{"formula": "Zr3In2Al", "sg": "P4/mmm", "xc": "PET-OMAD-S (machine-learned potential)", "volume [Å³/atom]": 20.4}
{"formula": "monoclinic La2Au2CuPt3", "sg": "No. 8", "xc": "r²SCAN", "density of states within about 0.4 eV of the Fermi level [states/eV per atom]": 0.368, "energy of mixing from LaAuCu2 and LaAuPt2 in the Cmcm structure [meV/atom]": -66.42}
{"formula": "orthorhombic V3MnIr4", "sg": "No. 65", "case": "point defect Ni_Ir (site 2 of 2), sublattice concentration 1/16", "xc": "PBEsol", "lattice constant a [Å]": 7.249, "lattice constant b [Å]": 7.638, "lattice constant c [Å]": 3.797, "mean distance from the doped site to its 12 nearest neighbours [Å]": 2.619, "change in volume per atom [%]": -0.886}
{"formula": "rhombohedral SrAl2As2", "sg": "No. 166", "xc": "r²SCAN", "lattice constant a [Å]": 4.046, "lattice constant c [Å]": 26.23}
{"formula": "cubic ordered Ba0.5Sr0.5", "sg": "No. 227", "case": "(311) surface, 11.5 Å slab", "xc": "PBEsol", "density of states within about 0.2 eV of the Fermi level [states/eV per atom]": 1.509}
{"formula": "monoclinic ordered GeS0.25Se0.75", "sg": "No. 7", "case": "point defect v_Ge^{0} (site 2 of 4), 32-atom host supercell, chemical potentials taken from the elemental phases", "xc": "optB86b-vdW", "remark": "doubtful: it includes the strain energy of another functional's geometry", "formation energy [eV]": 1.45}
{"formula": "tetragonal In5S8", "sg": "No. 119", "xc": "HSE06", "density of states within about 0.4 eV of the Fermi level [states/eV per atom]": 0.648}
{"formula": "cubic Ti6CSb2", "sg": "No. 225", "case": "(101) surface, 14.3 Å slab", "xc": "HSE06", "work function [eV]": 4.07}
{"formula": "tetragonal La2AuGa7", "sg": "No. 115", "xc": "r2SCAN+SOC", "density of states within about 0.4 eV of the Fermi level [states/eV per atom]": 0.268}
{"formula": "Sr2RuH6", "sg": "Fm-3m", "xc": "PBEsol+DMFT", "largest lasting moment of a d shell in the paramagnet [μB]": 0.019, "largest instantaneous moment of a d shell [μB]": 1.187}
{"formula": "Au2Sn3", "sg": "R-3c", "case": "Cd substituting for Au, 1 in 12", "xc": "HSEsol", "density of states within about 0.4 eV of the Fermi level [states/eV per atom]": 0.350}
{"formula": "monoclinic La2Ru2Ga", "sg": "No. 15", "xc": "HSE06", "volume [Å³/atom]": 21.9}
{"formula": "Hf3RuPd2", "case": "(110) film, about 9 Å thick, with Rh for the outermost Pd", "xc": "r²SCAN", "density of states within about 0.2 eV of the Fermi level [states/eV per atom]": 0.545}
{"formula": "monoclinic Zr2Ta2WC5", "sg": "No. 12", "case": "point defect v_Zr^{0}, 30 atoms/cell", "xc": "HSE06", "density of states within about 0.4 eV of the Fermi level [states/eV per atom]": 0.212}
{"formula": "cubic BaCuAs", "sg": "No. 198", "xc": "PET-OMAD-S+D3(BJ) (machine-learned potential)", "longitudinal speed of sound in a polycrystal [km/s]": 3.430, "transverse speed of sound in a polycrystal [km/s]": 1.683, "elastic Debye temperature [K]": 197.4}
{"formula": "tetragonal MgC2", "sg": "No. 136", "case": "point defect Cu_Mg, sublattice concentration 1/16", "xc": "BLYP", "net spin moment of the cell [μB]": 1, "largest spin moment on one atom [μB]": 0.458}
{"formula": "monoclinic NiS6F2", "sg": "No. 12", "xc": "rVV10", "remark": "not the ground state; without LO-TO splitting", "highest zone-center phonon [cm-1]": 471}
{"formula": "VNiP", "sg": "P-62m", "case": "Ag substituting for Ni, 1 in 9", "xc": "OFR2", "remark": "doubtful: the average over energy may be far from the value at the Fermi level itself, and can even change the other way", "density of states within about 0.4 eV of the Fermi level [states/eV per atom]": 0.907}
{"formula": "NbRh", "sg": "P4/mmm", "case": "Ag substituting for Rh, 1 in 16", "xc": "HSE06", "density of states within about 0.4 eV of the Fermi level [states/eV per atom]": 0.645}
{"formula": "D019 MoCo3", "sg": "P63/mmc", "case": "Mn substituting for Mo, 1 in 6", "xc": "PBEsol", "substitution energy [eV]": 0.87}
{"formula": "trigonal La2Pt3NiIn2", "sg": "No. 156", "case": "(11-20) surface, 6.9 Å slab", "xc": "r²SCAN", "work function [eV]": 3.34}
{"formula": "tetragonal Ti4CrN5", "sg": "No. 139", "case": "(001) surface, 10.4 Å slab", "xc": "HISS", "remark": "not the ground state", "magnetic moment [μB/atom]": 0.26}
{"formula": "trigonal TiPdGe", "sg": "No. 157", "case": "point defect Cr_Ti, sublattice concentration 1/9", "xc": "HSE06", "largest spin moment on one atom [μB]": 3.871}
{"formula": "tetragonal Ba2SiGeN4", "sg": "No. 82", "xc": "r2SCAN50", "median energy of the optical transitions [eV]": 11.30}